{"formula": "MgSiPAs", "sg": "Cc, no. 9", "case": "(0 1 0) surface plane, 4.1 Å film", "xc": "LDA", "electron affinity [eV]": 4.44}
{"formula": "L10 NiFe", "sg": "P4/mmm", "case": "Re substituting for Ni, 6.25% Re", "xc": "r²SCAN+rVV10", "remark": "doubtful", "density of states within about 0.4 eV of the Fermi level [states/eV per atom]": 0.647, "spin polarisation near the Fermi level [%]": -45.92, "net spin moment of the cell [μB]": 53.39, "largest spin moment on one atom [μB]": 2.926}
{"formula": "Sn4AgRh2", "sg": "R-3m, no. 166", "case": "(10-11) surface plane, 7.3 Å film", "xc": "r2SCAN", "density of states within about 0.2 eV of the Fermi level [states/eV per atom]": 0.491}
{"formula": "SnGe11", "sg": "P31m, no. 157", "case": "neutral V_{Ge} (site 3 of 5), 36-atom cell", "xc": "HSE06", "calculated gap between filled and empty levels [eV]": 0.000}
{"formula": "WNbSSe3", "sg": "Pmn2_1, no. 31", "case": "two-dimensional (2D) nanosheet, 3 layers", "xc": "HSE06+D3(BJ)", "remark": "doubtful", "work function [eV]": 5.71}
{"formula": "AgZn2GaS2Se2", "sg": "Cm", "xc": "PBEsol", "formation energy [eV/atom]": -0.55}
{"formula": "Al3Ag", "sg": "Pmmn, no. 59", "xc": "MACE-MPA-0 (machine-learned potential)", "formation energy [eV/atom]": -0.02}
{"formula": "Rh3Ti4", "sg": "R-3, no. 148", "case": "neutral Ti_{Rh}, 28-atom cell, Rh-rich", "xc": "LDA", "remark": "doubtful: it includes the strain energy of another functional's geometry", "formation energy [eV]": 2.08}
{"formula": "In3Cu8Hf", "sg": "P3m1, no. 156", "case": "neutral Hf_{Cu} (site 4 of 4), 36-atom cell", "xc": "HSE06", "density of states within about 0.4 eV of the Fermi level [states/eV per atom]": 0.315}
{"formula": "Gd2B3C2", "sg": "Cmmm, no. 65", "case": "(0 1 0) surface plane, 6.8 Å film", "xc": "PBEsol", "work function [eV]": 5.62}
{"formula": "CsBeCl3", "sg": "C2/m", "xc": "HSE06", "lattice constant a [Å]": 11.63, "lattice constant b [Å]": 9.047, "lattice constant c [Å]": 5.739}
{"formula": "Li4SSe", "sg": "P4/mmm", "case": "neutral S vacancy, 48-atom cell, from the pure elements", "xc": "optB88-vdW", "remark": "doubtful: it includes the strain energy of another functional's geometry", "formation energy [eV]": 5.24}
{"formula": "TiLiNaTeO6", "sg": "R3, no. 146", "xc": "HSE06+BSE", "binding energy of the lowest direct exciton [eV]": 1.112, "energy of the lowest bright exciton [eV]": 3.681, "refractive index at 589 nm with excitons": 2.040}
{"formula": "Al2Co3W", "sg": "P4/mmm, no. 123", "xc": "EAM (force field)", "remark": "doubtful: it relaxed to a cell whose proportions differ from the given one's by over 8%", "shear modulus (Hill average) [GPa]": 39.24, "Young's modulus (Hill average) [GPa]": 106.3, "elastic constant C11 [GPa]": 199.1, "elastic constant C12 [GPa]": 80.14, "elastic constant C13 [GPa]": 116.3, "elastic constant C33 [GPa]": 116.6}
{"formula": "Mn2CaNAs", "sg": "Cmcm, no. 63", "case": "neutral Mn_{As}, 30-atom cell", "xc": "r2SCAN", "remark": "doubtful: the moment doesn't fit the electron count, so bands are partly filled on this k-mesh", "net spin moment of the cell [μB]": 5.805, "largest spin moment on one atom [μB]": 3.758}
{"formula": "Ba2N2At", "sg": "P-1, no. 2", "case": "Ca_{Ba}, 1 in 12", "xc": "r2SCAN", "density of states within about 0.4 eV of the Fermi level [states/eV per atom]": 0.387}
{"formula": "AgYCa2Se4", "sg": "P2/m, no. 10", "case": "P_{Se} (next to 2 Ag, 3 Ca and 1 Y), 1 in 16", "xc": "SOGGA11", "remark": "doubtful: the moment doesn't fit the electron count, so bands are partly filled on this k-mesh", "calculated widest gap near the Fermi level [eV]": 0.443, "calculated gap between filled and empty levels [eV]": 0.000}
{"formula": "tantalum(II) oxide", "sg": "Pm-3m, no. 221", "xc": "r²SCAN-L", "calculated band gap [eV]": 0.00}
{"formula": "Ti2HfGeO8", "sg": "Immm, no. 71", "case": "(0 1 0) surface plane, 9.7 Å film", "xc": "PBEsol+U", "remark": "doubtful: it includes the strain energy of another functional's geometry", "surface energy [J/m2]": 1.20}
{"formula": "HfVS4", "sg": "P-3m1", "case": "In substituting for V, 1 in 6", "xc": "rVV10", "substitution energy [eV]": 1.60}
{"formula": "Cs2AuMnBr6", "sg": "I4/mmm", "xc": "PBEsol", "formation energy [eV/atom]": -1.16}
{"formula": "Nb3Ti3C2N4", "sg": "Pm, no. 6", "case": "neutral V_{N} (next to 5 Nb and 1 Ti), 24-atom cell", "xc": "PBEsol", "density of states within about 0.4 eV of the Fermi level [states/eV per atom]": 0.390}
{"formula": "Au3La3Sb4", "sg": "I-43d, no. 220", "case": "Zn_{Au}, 1 in 12", "xc": "HSE06", "remark": "doubtful: it includes the strain energy of another functional's geometry", "substitution energy [eV]": 1.26}
{"formula": "Al2Nb2Ti3C3", "sg": "R-3m, no. 166", "case": "neutral V_{C} (next to 3 Nb and 3 Ti), 40-atom cell", "xc": "rMS-RPBEl", "density of states within about 0.4 eV of the Fermi level [states/eV per atom]": 0.396}
{"formula": "Al2Ga4N5As", "sg": "P3m1, no. 156", "case": "O_{N} (site 5 of 5), 1 in 15", "xc": "LDA", "density of states within about 0.4 eV of the Fermi level [states/eV per atom]": 0.155}
{"formula": "Ti6Rh7Al16", "sg": "Fm-3m", "case": "V substituting for Ti, 1 in 6", "xc": "r2SCAN", "lattice constant a [Å]": 12.03, "mean distance from the doped site to its 16 nearest neighbours [Å]": 3.070, "change in volume per atom [%]": -0.479}
{"formula": "Sr4RuGaO8", "sg": "Cmmm", "case": "neutral O vacancy (next to 1 Ru), 28-atom cell", "xc": "HSE06", "remark": "not the ground state", "calculated gap between filled and empty levels [eV]": 1.088, "net spin moment of the cell [μB]": 6, "largest spin moment on one atom [μB]": 2.092}
{"formula": "Bi4Mg2EuSr", "sg": "Cmcm, no. 63", "xc": "WC", "magnetic moment [μB/atom]": 0.85}
{"formula": "delafossite LaCuO2", "sg": "R-3m", "case": "Cd substituting for Cu, 25% Cd", "xc": "r2SCAN", "lattice constant a [Å]": 3.844, "lattice constant c [Å]": 17.55, "change in volume per atom [%]": 3.431}
{"formula": "Sn2RhIr3", "sg": "Pmn2_1, no. 31", "xc": "PBEsol", "bulk modulus [GPa]": 237}
{"formula": "tetragonal strontium titanium trioxide", "sg": "I4/mcm, no. 140", "case": "As_{O} (6-fold site), 1 in 24", "xc": "HSE06", "remark": "doubtful: it includes the strain energy of another functional's geometry", "substitution energy [eV]": 9.16}
{"formula": "HfZr2TiN4", "sg": "P3m1", "case": "(11-20) surface, 6.2 Å film", "xc": "PET-MAD-S 1.6 (machine-learned potential)", "surface energy [J/m2]": 2.57}